{"compound": "Si2C3H6Cl4", "space_group": "P-1, no. 2", "method": "r²SCAN+rVV10", "mean Bader charge (Si) [e]": 2.93, "mean Bader charge (C) [e]": -1.04, "mean Bader charge (H) [e]": 0.06, "mean Bader charge (Cl) [e]": -0.78}